Simulation summary

## Sc3CoPb3Ge2 (P-62m)
PET-OMat-S (machine-learned potential) results
lowest Γ-point phonon frequency excluding acoustic modes (imaginary reported as negative): -29.46 1/cm